Simulation summary

According to r2SCAN with HSE06 band edges, substitutional F on the O site (F_O) in CuAgO2 in C2/m, #12 (chemical potential limit: equilibrium with host decomposition phases) has a midgap formation energy of 0.81 eV.
At the DFT (r2SCAN) level, Zn on Ga's site next to interstitial F in wurtzite GaN in P63mc (remark: Zn_Ga–F_i can rearrange into a lower defect; F_i can rearrange into a lower defect) shows an Eb for Zn_Ga^{-1} + F_i^{+1} -> (Zn_Ga–F_i)^{0} (positive means attraction) of 0.98 eV, an Eb for Zn_Ga^{-1} + F_i^{0} -> (Zn_Ga–F_i)^{-1} (positive means attraction) of 0.42 eV and an Eb for Zn_Ga^{-1} + F_i^{-1} -> (Zn_Ga–F_i)^{-2} (positive means attraction) of -0.37 eV.